Calculated properties

crystal & symmetry & system & method & result \\
\hline
As5Sc6Te(10-1) surface & C2/m, No. 12 & - & r2SCAN+rVV10 & specific surface energy 0.8 J m⁻² \\
BaCs2O6P2 & R-3m, No. 166 & - & r2SCAN+rVV10 & volume per atom 19 Å3/atom \\
Mn2Sc2O7 & Fd-3m & (211) surface & r2SCAN & E_vac − E_VBM 5.8 eV \\
GeNi7O16 & P-3m1, No. 164 & - & r2SCAN+U+rVV10 & shear modulus 54 GPa; elastic modulus 134 GPa \\
Cu3Ag2 & P4/m & - & r2SCAN & total magnetic moment per atom 0.0 μB/atom \\
O5Sn2W & P21/c, No. 14 & gap: HSE06 & the Bethe-Salpeter equation (on r2SCAN's bands, from HSE06's gap) & excitation energy of the lowest bright exciton (using the HSE06 band gap) 2.63 eV \\
Ir2KO6 & P-31m, No. 162 & - & r2SCAN & volume per atom 15 Å3/atom \\
calcium monoaluminate & P21/m, No. 11 & - & the study of doping limits (r2SCAN, against HSE06's band edges) & n-type doping limit below the conduction band minimum 1.22 eV; p-type dopability limit above the valence band edge 0.80 eV \\